Computed values

With r²SCAN, we obtain for monoclinic Nb3TaMg2N6 [C2/m] a field gradient Vzz (Mg) of -0.62 ×10²¹ V/m², a field gradient's asymmetry (Mg) of 0.00, a quadrupole coupling size (Mg) of 3.00 MHz, a highest NQR line (Mg) of 0.899 MHz, a field gradient Vzz (Ta) of 13.8 ×10²¹ V/m² and a field gradient's asymmetry (Ta) of 0.40.
Calculations on Sc10Sn3Sb3 [P-62m] with r²SCAN yield a field gradient Vzz (Sn) of 11.1 ×10²¹ V/m², a field gradient's asymmetry (Sn) of 0.31, a field gradient Vzz (Sb) of 9.67 ×10²¹ V/m², a field gradient's asymmetry (Sb) of 0.20, a quadrupole coupling size (Sb) of 127 MHz and a highest NQR line (Sb) of 37.8 MHz.
With r²SCAN, we obtain for orthorhombic ZnY3N [Cmcm] a field gradient Vzz (Zn) of 5.03 ×10²¹ V/m², a field gradient's asymmetry (Zn) of 0.34, a quadrupole coupling size (Zn) of 14.8 MHz, a highest NQR line (Zn) of 4.35 MHz, a field gradient Vzz (N) of 0.54 ×10²¹ V/m² and a field gradient's asymmetry (N) of 0.46.
Calculations on tetragonal PtPd2La [P4/mmm] with r²SCAN yield a field gradient Vzz (La) of 3.08 ×10²¹ V/m², a field gradient's asymmetry (La) of 0.00, a quadrupole coupling size (La) of 15.4 MHz, a highest NQR line (La) of 3.29 MHz, a field gradient Vzz (Pd) of -11.9 ×10²¹ V/m² and a field gradient's asymmetry (Pd) of 0.19.
Calculations on trigonal PtAs [P-3m1] with r²SCAN yield a field gradient Vzz (As) of 9.84 ×10²¹ V/m², a field gradient's asymmetry (As) of 0.00, a quadrupole coupling size (As) of 74.0 MHz and a highest NQR line (As) of 37.0 MHz.
With r²SCAN, we obtain for monoclinic Pd8Sb2S [C2/m] a field gradient Vzz (Sb) of 4.13 ×10²¹ V/m², a field gradient's asymmetry (Sb) of 0.00, a quadrupole coupling size (Sb) of 54.2 MHz, a highest NQR line (Sb) of 16.3 MHz, a field gradient Vzz (S) of -1.47 ×10²¹ V/m² and a field gradient's asymmetry (S) of 0.30.
With r²SCAN, we obtain for rhombohedral Cu2RhSr [R3m] a field gradient Vzz (Sr) of -8.69 ×10²¹ V/m², a field gradient's asymmetry (Sr) of 0.00, a quadrupole coupling size (Sr) of 64.1 MHz, a highest NQR line (Sr) of 10.7 MHz, a field gradient Vzz (Rh) of 5.18 ×10²¹ V/m² and a field gradient's asymmetry (Rh) of 0.00.
Calculations on rhombohedral SnRh3Ba2 [R-3m] with r²SCAN yield a field gradient Vzz (Sn) of -11.8 ×10²¹ V/m² and a field gradient's asymmetry (Sn) of 0.00.